Simulation summary

At the r²SCAN level, RbSi₃BO₈ (C2) shows a hole effective mass at 12 degrees from the crystallographic c direction of 3.2 m_0 and a m_h* (12° from a*) of 7.0 m_0.

At the r²SCAN level, intermetallic BaPt₂Ga₂ (Fddd) shows a σ_abs/V for a small spherical nanoparticle in water at λ = 400–700 nm of 21 μm²/μm³ and a σ_abs/V for a small spherical nanoparticle in water at λ = 700–1350 nm of 6.2 μm²/μm³.

According to r2SCAN shifted to the HSE06 gap, In₃GaF₆ (indium gallium fluoride) (Fmmm) has an a-axis refractive index at 589 nm of 3.50, a refractive index at 589 nm for light polarized along b of 2.09 and a n_c(589 nm) of 2.20.

At the r²SCAN level, intermetallic CaLaAg (P6̄2m) shows a plasma energy ħω_p of 1.72 eV, a root-mean-square Fermi velocity of 1.84 ×10⁵ m/s, a ρ_0 × λ of 34.1 ×10⁻¹⁶ Ω m², a minimum plasma energy ħω_p of 1.63 eV, a maximum plasma energy ħω_p of 1.90 eV and a resistivity–mean free path product along the best axis of 27.3 ×10⁻¹⁶ Ω m².

At the r²SCAN level, Sr₆ScRu₂O₁₂ (strontium scandium ruthenium oxide) (C2/m) shows a net magnetic moment μ of 0.2 μ_B/atom.

According to r²SCAN, Ba₂SrGa₂Si₂ (barium strontium gallium silicide) (Immm) has a worst-axis resistivity scaling figure of merit ρ_0 × λ of 435 ×10⁻¹⁶ Ω m².

According to r2SCAN+U+rVV10 shifted to the HSE06 gap, FePdCl₆ (iron palladium chloride) (C2/c) has an index of refraction at 589 nm for light polarized 17° from the c-axis of 2.33, a real part of the refractive index at 589 nm with the electric field 19° off the a axis of 2.49 and a refractive index at 589 nm for light polarized along b of 2.59.

According to r²SCAN, intermetallic Sc₅Au₂Ga₂ (Cmce) has an interband part of Im ε(ω) at a photon energy of 3 eV of 9.3 and an interband part of Im ε(ω) at a photon energy of 5 eV of 7.5.

According to r2SCAN+U+rVV10, FeC₆O₄Cl₂·3H₂O (C2/c) has an elastic modulus c46 of 0.2 GPa.

According to r²SCAN, Ti2V3C4 (C2/m) has an ε_1 at 633 nm of 3.3 and an ε_2 at 633 nm of 19.

At the HSE06 level, SrAgPuS₃ (strontium silver plutonium sulfide) (Cmcm) shows a calculated band gap of 1.8 eV.

According to r²SCAN, Hf6AuAl2 (P-62m) has an EFG tensor eigenvalue V_zz for Al of 3.40 ×10²¹ V/m², an Al quadrupolar asymmetry parameter η_Q of 0.00, an abs(C_Q) for Al of 12.1 MHz and a highest zero-field quadrupole resonance frequency of the Al nuclei of 3.62 MHz.

According to r2SCAN+rVV10, Au₂SrGeS₄ (I222) has a density of states effective mass for electrons of 0.31 m_0, an effective density of states in the conduction band at 300 K of 4.4e+18 cm⁻³, a CB1–CB2 separation of 1.56 eV, a hole effective mass of 0.53 m_0, a m*_DOS,h of 0.64 m_0 and an effective density of states in the valence band at 300 K of 1.3e+19 cm⁻³.

According to r²SCAN, Y2ZrFe9 (R-3m) has a worst-axis resistivity scaling figure of merit ρ_0 × λ of 26.8 ×10⁻¹⁶ Ω m² and a current spin polarization of 38 %.

At the r²SCAN level, La₂CuZnO₆ (lanthanum copper zinc oxide) (R3̄) shows an EFG tensor eigenvalue V_zz for La of 6.52 ×10²¹ V/m², a La quadrupolar asymmetry parameter η_Q of 0.00, an abs(C_Q) for La of 32.5 MHz, a highest zero-field quadrupole resonance frequency of the La nuclei of 6.95 MHz, an EFG tensor eigenvalue V_zz for Cu of -0.22 ×10²¹ V/m² and a Cu quadrupolar asymmetry parameter η_Q of 0.00.

At the r²SCAN level, CsInGe (cesium indium germanide) (P4/nmm) shows a nearest-neighbour In–Ge distance of 2.87 Å and a nearest-neighbour Cs–Ge distance of 3.65 Å.